[DFT-r2SCAN] Cu₆LuO₈Br in Fm3̄m, #225: size of the Cu NMR quadrupolar coupling CQ = 35.8 MHz, highest Cu NQR frequency = 17.9 MHz, electric field gradient Vzz at Br = 1.12 ×10²¹ V/m², Br quadrupolar asymmetry parameter ηQ = 0.91, size of the Br NMR quadrupolar coupling CQ = 8.37 MHz, highest Br NQR frequency = 4.73 MHz
[r2SCAN+rVV10] Na5ICl4 in I4/m: size of the Cl NMR quadrupolar coupling CQ = 1.29 MHz, highest Cl NQR frequency = 0.742 MHz
[r2SCAN+U+rVV10] Mo3SCl7 in P3m1: size of the S NMR quadrupolar coupling CQ = 6.85 MHz, highest S NQR frequency = 3.43 MHz
[DFT-r2SCAN] Ga₂InMg₂ in P4/mbm, #127: size of the In NMR quadrupolar coupling CQ = 86.5 MHz, highest In NQR frequency = 14.4 MHz, electric field gradient Vzz at Ga = -3.96 ×10²¹ V/m², Ga quadrupolar asymmetry parameter ηQ = 0.39, size of the Ga NMR quadrupolar coupling CQ = 16.4 MHz, highest Ga NQR frequency = 8.39 MHz
[DFT-r2SCAN] Al₂Cu₂Sr in I4/mmm, #139: size of the Cu NMR quadrupolar coupling CQ = 2.26 MHz, highest Cu NQR frequency = 1.13 MHz, electric field gradient Vzz at Al = -0.57 ×10²¹ V/m², Al quadrupolar asymmetry parameter ηQ = 0.00, size of the Al NMR quadrupolar coupling CQ = 2.00 MHz, highest Al NQR frequency = 0.601 MHz
[r2SCAN+rVV10] GaLuSe₂ in R3̄m, #166: size of the Ga NMR quadrupolar coupling CQ = 2.13 MHz, highest Ga NQR frequency = 1.07 MHz, electric field gradient Vzz at Se = 2.82 ×10²¹ V/m², Se quadrupolar asymmetry parameter ηQ = 0.00
[r2SCAN+U+rVV10] MnH2Cl2 in C2/m: size of the H NMR quadrupolar coupling CQ = 0.225 MHz, highest H NQR frequency = 0.169 MHz, electric field gradient Vzz at Cl = -2.23 ×10²¹ V/m², Cl quadrupolar asymmetry parameter ηQ = 0.01, size of the Cl NMR quadrupolar coupling CQ = 4.40 MHz, highest Cl NQR frequency = 2.20 MHz
[r2SCAN+rVV10] Bi₃HfLa in Pbcm, #57: size of the Hf NMR quadrupolar coupling CQ = 1535 MHz, highest Hf NQR frequency = 327 MHz